Simulation summary

Q: What does HSE12s give for a (010)-cut slab of intermetallic TaRu (about 10 Å thick)?
A: The calculated band gap is 0.00 eV.

Q: What does DFT-HSE06 give for monoclinic intermetallic PtNi2(100) (No. 12) (7.7 Å film)?
A: The calculated band gap is 0.00 eV.

Q: What does HISS give for orthorhombic IrCs2OCl5 (No. 63)?
A: The calculated band gap is 3.53 eV.

Task: estimate the BEEF-vdW result for a (010)-cut slab of intermetallic Ag5Cu (about 8 Å thick ({11-20} on the underlying hexagonal axes), with Zn for the outermost Ag).
Answer: calculated band gap 0.00 eV